## bare Rh(111) surface, surface Rh atom (bonded to 9 Rh, and to P of the adsorbate; level with the adsorbate-free surface's top heavy atom; one of 2 alike) beside reacted PCl3 (split into P (on Rh) and 3 × Cl (on Rh)), adsorbed at an areal density of 1.01/nm²
PBEsol ΔSCF on r2SCAN+rVV10 geometries results
remark: its lab check passed, but had no case like this; other products may be lower
binding energy E<sub>b</sub> of the rhodium 3d5/2 level with respect to the Fermi energy after calibration to one experimental line: 307.02 eV
ΔE<sub>B</sub>(Rh 3d5/2) relative to the substrate line: -0.20 eV